First-principles data

When InY<sub>3</sub>P<sub>4</sub> in Pm-3m is calculated with r²SCAN, the atomic volume is 22.7 Å3/atom.